- orthorhombic Sr$_{2}$Ba$_{3}$CaN$_{2}$Sb$_{2}$ [Fmmm, #69]: CAM-B3LYP (remark: doubtful: it includes the strain energy of another functional's geometry) enthalpy of mixing ΔH$_{mix}$ from the P4/mmm end members SrCa$_{2}$NSb and SrBa$_{2}$NSb 22.02 meV atom⁻¹
- orthorhombic Sr$_{2}$BaCa$_{3}$N$_{2}$Sb$_{2}$ [Fmmm, #69]: HSE (remark: doubtful: it includes the strain energy of another functional's geometry) enthalpy of mixing ΔH$_{mix}$ from the P4/mmm end members SrCa$_{2}$NSb and SrBa$_{2}$NSb 23.41 meV atom⁻¹